We ran r²SCAN on Zn-segregated Rh(111)/TiN(001) coincidence interface (area per solute 1.00 nm², supercell with 16:11 surface cells, rotation angle 4.3°, in-plane strains in TiN of 2.4% and -0.8%) (remark: this method missed its lab check; an idealized interface, with no sites tried inside the TiN; the host has moments that may be an artifact) and found that its Rice-Wang change in the work of separation per solute atom (negative if embrittling) (solute on the Rh fracture surface) is -0.36 eV and its change in the work of separation per area (solute on the Rh fracture surface) is -0.06 J/m².
When SiH₃Cl* → SiH₃* + Cl* on δ-Ni₂Si(100) (b < a < c), Ni-terminated, 13.4 Si nm⁻² precoverage (periodic surface cell of 1.05 square nanometres) is calculated with RPBE//rev-vdW-DF2, the energy of the transition state relative to the gas-phase reactant is 0.90 eV.
When the band of the Ge-N stretch of N bonded to two C and Ge (one mode per cell) at the reacting site after the step Hf(NMe2)4 → Hf(NMe2)3* + NMe2* on clean Ge(100)-p(2×2) with buckled dimers (slab model with a cell area of 1.3 nm²) is calculated with r2SCAN+rVV10 (remark: the product may have lower forms), the mean length of the stretching bonds is 1.883 Å, the Cartesian force constant between the bond's two atoms (along the bond) is 13.2 eV/Å² and the share of the named motion in the band is 41 %.
When one W atom adsorbed on the Rh(111) slab with an applied equibiaxial tensile strain of 1.5% is calculated with RPBE (remark: not checked against measurements), the hopping diffusion barrier in the easiest direction is 0.436 eV.